With transition-state theory on rev-vdW-DF2//r2SCAN+rVV10 (no better than guessing on published processes), we obtain for the initial uptake of tricarbonyl(trimethylenemethane)ruthenium after the inhibitor trimethoxy(propyl)silane (100 Pa; a full layer wherever it stays) on bare Ru(0001) versus methylated amorphous SiO$_{2}$ (a model of SiOCH), with 2.8 Si-CH$_{3}$ and 1.4 OH per nm² (precursor pressure of 10 Pa) (remark: this method missed its lab check on sticking probabilities; first steps on ideal surfaces, not a film's selectivity; one patch of a glass that a learned potential made; the limits are for a further step that takes 1 s or no time; the slab may have a lower form; this approach missed its lab check on selectivity; uptake on Ru(0001) may be too high; uptake on SiOCH may be too low) a lower limit of log10 of the uptake rate on Ru(0001) over that on SiOCH (250 °C) of 0.9, a lower limit of log10 of the uptake rate on Ru(0001) over that on SiOCH (350 °C) of 0.7, a upper limit of log10 of the uptake rate on Ru(0001) over that on SiOCH (250 °C) of 3.3 and a upper limit of log10 of the uptake rate on Ru(0001) over that on SiOCH (350 °C) of 4.8.
With RPBE//rev-vdW-DF2, we obtain for the reaction Al(acac)(CH3)* → Al(acac)* + CH3* on Ni(111) (acac: acetylacetonate) (remark: this method puts whole depositions too far uphill) a reaction energy (each species adsorbed separately) of -0.65 eV.
With r2SCAN+rVV10, we obtain for one HCl molecule in H-free amorphous silicon oxycarbide with 9 at.% C (Si$_{42}$C$_{10}$O$_{64}$ model) (diffusion bottleneck of a single cell, in an Si7O7 ring, centered 2.33 Å from the closest atom of the guest-free glass, closest contact d(H–O) = 2.19 Å) (remark: not checked against measurements; the glass is a bond-switching model; for the intact gas, which may also react with the glass) a barrier to permeation (highest point of the easiest path through the glass, relative to the free gas) of 1.10 eV, a barrier to diffusion (highest point of the easiest path through the glass, relative to the lowest site) of 1.58 eV and a zero-point correction to the barrier to permeation of 0.06 eV.
With harmonic transition-state theory on optB88-vdW//rev-vdW-DF2, we obtain for the reaction cyclo[CCCCHCH(O)CH]* + O* → cyclo[CCCCCH(O)CH]* + OH* on Mo(110) (remark: the same calculation in rev-vdW-DF2 missed its lab check on barriers) a log10 of the forward rate constant in s⁻¹ (200 °C, per site at unit coverages) of -4.7, a log10 of the forward rate constant in s⁻¹ (300 °C, per site at unit coverages) of -1.6, a log10 of the forward rate constant in s⁻¹ (400 °C, per site at unit coverages) of 0.6 and a log10 of the backward rate constant in s⁻¹ (300 °C, per site at unit coverages) of 6.9.
With r2SCAN+rVV10, we obtain for the reaction Si-CH3 + NH3 → Si-NH2 + CH4 of one molecule with one Si-CH3 bond in porous carbon-doped oxide (SiCOH) with a methyl-to-silicon ratio of 2:3 (Si$_{27}$C$_{18}$O$_{45}$H$_{54}$ supercell) (attack on Si bonded to 3 O and 1 C, cleaving one typical 1.83 Å bond to C that carries 3 H and 1 Si, at 110°, 110° and 112° to that bond) (remark: barely checked against measurements; the glass is a bond-switching model; probably about 0.2 eV too low, to judge by coupled cluster on molecules) a transition-state energy (relative to the free gas and the empty glass) of 2.01 eV and an activation barrier (from the molecule's lowest state beside the bond) of 2.34 eV.
With r2SCAN-D4//ωB97X-D3(BJ), we obtain for the dissociation of SiH$_{2}$Cl$_{2}$ into SiHCl$_{2}$ and H in the gas phase (remark: not checked against measurements) a bond dissociation energy at 0 K of 3.67 eV.
With transition-state theory on HSE06-D3(BJ)//r2SCAN+rVV10, we obtain for the reaction O-H* + HfCl4 → O-HfCl3* + HCl at a full inhibitor layer of acetic acid (bound by AcOH + OH* → C2H3O2* + H2O; 3.4 per nm²), less one molecule per cell, on a-SiO$_{2}$ (4.1 OH/nm²) (A = 1.45 nm², P = 10 Pa) (remark: not checked against measurements; one patch of a glass that a learned potential made; the slab has a lower form; with estimated vibrations) a log10 of the net rate per site in s⁻¹, ignoring competing reactions (150 °C) of 3.7, a log10 of the net rate per site in s⁻¹, ignoring competing reactions (250 °C) of 3.7 and a log10 of the net rate per site in s⁻¹, ignoring competing reactions (350 °C) of 3.1.
Calculations on interstitial carbon (C$_{\mathrm{i}}$) in 4H-carborundum (M$_{tot}$ = 1 μ_B at q = +1, M$_{tot}$ = 2 μ_B at q = 0) with DD-r2SCAN (remark: the spin is unsure; such values missed their lab check) yield an emission width at 0 K (electron capture at charge +1) of 0.46 eV and an emission width at 0 K (hole capture at charge 0) of 0.44 eV.
With r2SCAN, we obtain for an In atom (bonded to 5 O; 3.22 Å from the defect) at interstitial H (charge +1; as a hydroxyl; nearest metals Zn at 2.6 Å, In at 2.7 Å, Zn at 2.8 Å, In at 2.9 Å and In at 3.2 Å) in amorphous In-Zn oxide (In:Zn = 5:1) (remark: not checked against measurements; a learned potential made the glass; without the cell's charged background, about 0.2 eV higher per unit of positive charge; with the core hole its sign may differ) an initial-state In 1s binding-energy shift (relative to its element's mean in the defect-free film) of 0.25 eV and an initial-state In 1s binding-energy shift (relative to the same atom without the defect) of 0.01 eV.
With ωB97M-V/SMD//B3LYP-D4 with no outer waters and a literature proton hydration energy, we obtain for [Co(H$_{2}$PO$_{4}$)(H$_{2}$O)$_{5}$]2+ = [Co(HPO$_{4}$)(H$_{2}$O)$_{5}$]+ + H+ (aqueous) (ligand, in any protonation state: phosphate) (remark: this method missed its lab check; the method's mean absolute error on like measurements is 4.1 log units) a pKa at 25 °C of -3.1 and a standard Gibbs energy of reaction at 25 °C of -17.8 kJ/mol.
Calculations on gaseous CoCp(CO)(PH3) (name: carbonyl(cyclopentadienyl)(phosphine)cobalt) with PBE0-D3(BJ)//ωB97X-D3(BJ) (remark: not checked against measurements) yield an anion vertical detachment energy of 0.80 eV.
With ωB97X-D3(BJ), we obtain for gaseous MeSO3H⁻ (doublet, in loosely held pieces, anion of: methanesulfonic acid) a zero-point energy of 1.434 eV.
Calculations on an In atom (bonded to 5 O; 2.87 Å from the defect) at interstitial H (charge +1; as a hydroxyl; nearest metals Ga at 2.5 Å, In at 2.6 Å, In at 2.6 Å, In at 2.9 Å and In at 2.9 Å) in indium gallium oxide (amorphous, 1 In per 2 Ga) with r2SCAN (remark: such values missed their lab check, which had only other elements; a learned potential made the glass; includes a lasting rearrangement of the glass) yield a quadrupole coupling C_Q of ¹¹⁵In of 144 MHz and a field-gradient asymmetry η of 0.77.
With LAK + a wind-force scattering model, we obtain for the jump of one solute Si atom into a neighboring Au vacancy in Au (space group Fm-3m) (2.92 Å jump with fractional vector 0, 0.5, 0.5) (remark: the same calculation in r2SCAN missed its lab check; another atom leaves its site on the way) an electron-wind coefficient K, the wind's effective charge times the resistivity (negative if pushed along the electron flow) (current along the jump) of -348 μΩ cm.
Calculations on the aqueous cleavage of the Al-O bond of Al(OH)2(H2O)-OAl(OH)2(H2O) (a cluster model of Al2O3) by H2PO4⁻ (3 further explicit waters, etchant at 1 mol/L, a path on which the metal first binds the new group) with ωB97M-V/C-PCM//B3LYP-D4 (remark: this method missed its lab check; includes the metal's uptake of water; the metal may hold too few waters; forms with a further bridge, which can be much lower, were left out) yield a Gibbs energy of the reactant complex relative to the separated reactants (25 °C) of -26.0 kJ/mol, a Gibbs energy of the first transition state relative to the separated reactants (Al-O forms, 25 °C) of -23.9 kJ/mol, a Gibbs energy of the intermediate relative to the separated reactants (with the bond whole and a new group other than water on the metal, 25 °C) of -67.1 kJ/mol, a Gibbs energy of the second transition state relative to the separated reactants (Al-O breaks, 25 °C) of -26.8 kJ/mol and a Gibbs energy of the product complex relative to the separated reactants (25 °C) of -47.8 kJ/mol.
Calculations on tricarbonyl(trimethylenemethane)ruthenium adsorbed on a full inhibitor layer of trimethoxy(propyl)silane (bound by Si(nPr)(OMe)3 + H* → SiC5H13O2* + CH4O; 1.6 per nm²), less one molecule per cell, on a-Ta$_{2}$O$_{5}$ (4.7 OH/nm²) (A = 1.27 nm², P = 10 Pa) with transition-state theory on rev-vdW-DF2//r2SCAN+rVV10 (remark: not checked against measurements; one patch of a glass that a learned potential made; the slab has a lower form; with estimated vibrations) yield a log10 of the equilibrium fractional coverage by the intact molecule, ignoring reactions (250 °C) of -8.9.
Calculations on the aqueous equilibrium [Ni(H2O)6]²⁺ + C2H2N3⁻ ⇌ [Ni(C2H2N3)(H2O)5]⁺ + H2O (ligand, in any protonation state: 1,2,4-triazole) with PBE0-D3(BJ)/SMD//B3LYP-D4 with 12 explicit outer waters (remark: the same calculation in ωB97M-V/SMD missed its lab check; the method's mean absolute error on like measurements is 2.2 log units) yield a log10 of the binding constant at 25 °C of 9.2.
Calculations on surface-bound SiF$_{3}$CH$_{3}$ on silicon-terminated tetragonal WSi$_{2}$(112) with optB88-vdW//rev-vdW-DF2 (remark: the same calculation in rev-vdW-DF2 missed its lab check) yield an adsorption energy (negative if bound) of -0.38 eV and a formation energy (against CH4(g), SiH4(g), HF(g) and H2(g)) of -4.40 eV.
With r2SCAN, we obtain for molybdenum at the indium position (Mo$_{\mathrm{In}}$) in bixbyite diindium trioxide (24d site, 6-fold O coordination, mean distance 2.19 Å) a Bader charge of the Mo atom (defect charge +3) of 2.85 e, a Bader charge of the Mo atom (defect charge +2) of 2.59 e and a Bader charge of the Mo atom (defect charge +1) of 2.28 e.
Calculations on fluorine at the oxygen position (F$_{\mathrm{O}}$) in cubic scandium sesquioxide (space group Ia$\bar{3}$, no. 206) with r2SCAN yield a unpaired electrons (charge +1) of 0.0, a unpaired electrons (charge 0) of 1 and a unpaired electrons (charge -1) of 0.0.
With HISS, we obtain for P on Al's site in α-Al2O3 (space group R-3c) (net spin 1 μB at charge -3 and 0 μB at charge -4) (remark: one charge is never the lowest (negative U); an unsure charge correction; such values missed their lab check) a relaxation energy (charge -3, from the geometry of charge -4) of 1.89 eV, a Huang Rhys factor (charge -3, from the geometry of charge -4) of 44, an effective phonon energy (charge -3, along the -3/-4 configuration coordinate) of 37 meV, a relaxation energy (charge -4, from the geometry of charge -3) of 2.14 eV, a Huang Rhys factor (charge -4, from the geometry of charge -3) of 45 and an effective phonon energy (charge -4, along the -3/-4 configuration coordinate) of 42 meV.
With r2SCAN+rVV10//rev-vdW-DF2, we obtain for the reaction CH3CH2CHC* → CH3CHCHC* + H* on Si-terminated CoSi2(111) (remark: the same calculation in rev-vdW-DF2 missed its lab check) an activation barrier from the adsorbed reactant of 0.94 eV.
With LAK on r2SCAN geometries, we obtain for an In atom (bonded to 5 O; 2.50 Å from the defect) at interstitial H (charge -1; as a hydroxyl; nearest metals Zn at 2.3 Å, Zn at 2.3 Å, In at 2.5 Å, Zn at 2.6 Å and Zn at 2.6 Å) in indium zinc oxide (amorphous, 1 In per 5 Zn) (remark: such values missed their lab check, which had only other elements; a learned potential made the glass; it may ionize in a larger cell; metals trap two of the electrons, and in HSE06 such forms are almost never as stable as charge +1; includes a lasting rearrangement of the glass) a quadrupole coupling C_Q of ¹¹⁵In of 168 MHz.
Calculations on antimony at the silicon position (Sb$_{\mathrm{Si}}$) in sinoite (disilicon dinitride oxide) (most stable geometry for each charge state) with DD-r2SCAN (remark: not checked against measurements) yield a relaxation volume (charge +1, Fermi level at the valence band top) of 6.6 Å³, a relaxation volume (charge +1, Fermi level at the conduction band bottom) of 16.7 Å³, a slope of the formation energy with tensile biaxial strain in the (001) plane (charge +1, Fermi level at the valence band top) of -101 meV/% and a slope of the formation energy with tensile strain under uniaxial stress along [100] (charge +1, Fermi level at the valence band top) of -33 meV/%.